First-principles data

We ran LAK on r2SCAN geometries on an H atom (neighbours Ga at 1.58 Å (which has 3 O), In at 2.21 Å (4 O); nearest O at 2.72 and 2.76 Å) at an O vacancy holding one H (charge -1; as H on metal; the missing O was bonded to 2 In and 1 Ga; nearest metals Ga at 1.6 Å, In at 2.3 Å, Ga at 3.3 Å, In at 3.6 Å and In at 3.7 Å) in low-density a-InGaZnO4 model with ρ = 4.75 g·cm⁻³ (remark: such values missed their lab check, which had only other elements; a learned potential made the glass; metals trap two of the electrons, and in HSE06 such forms are almost never as stable as charge +1) and found that its ²H quadrupole coupling C_Q (eQV_zz/h) is 0.088 MHz and its asymmetry parameter of the nuclear quadrupole interaction is 0.07.
We ran r2SCAN ΔSCF on r2SCAN+rVV10 geometries on an F atom (bonded to B; one of 3 alike) of intact adsorbed BF3 on α-quartz SiO2(0001) with 9.7 geminal silanols per nm² (coverage 0.70 per nm²) (remark: its lab check passed, but had no case like this) and found that its F 1s BE (vs. E_vac of the adsorbate-free surface, one-point calibration to experiment) is 691.91 eV.